Calculated properties

| crystal | space group | system | method | result | measured |
|---|---|---|---|---|---|
| LuFCl$_{2}$ | C2/c | - | PBEsol | theoretical smallest direct gap 4.859 eV | - |
| CdZn3Te4 | P-4m2 | - | PBEsol | theoretical smallest direct gap 1.007 eV | - |
| LiF | Fm$\bar{3}$m | - | HSE06 | theoretical smallest direct gap 11.48 eV | band gap = 13.6 eV (direct) |
| HfZrPtS$_{6}$ | P3m1 | +2.25% biaxial (0001) strain at constant perpendicular cell length | HSE06+D3(BJ) | theoretical smallest direct gap 1.786 eV; energy relative to the unstrained cell 13.18 meV/atom; mean in-plane stress, positive in tension 4.498 GPa | - |
| Rb$_{2}$PdAsP | P2$_{1}$/m | +2.4% biaxial (001) strain at constant perpendicular cell length | HSE06 | theoretical smallest direct gap 2.040 eV | - |
| SrPbV$_{2}$O$_{8}$ | P$\bar{3}$ | lattice fixed to that of SrGeV$_{2}$O$_{8}$ | CAM-B3LYP+SOC | theoretical smallest direct gap 7.320 eV | - |
| Mg2SeTe | P3m1 | -0.5% biaxial strain in the (0001) plane | BLYP+D3(BJ) | theoretical smallest direct gap 2.100 eV | - |
| BaNa$_{2}$HfSe$_{3}$S | Cm | - | HSE06 | theoretical smallest direct gap 3.178 eV; hole mass (harmonic mean over directions) 0.893 m_e | - |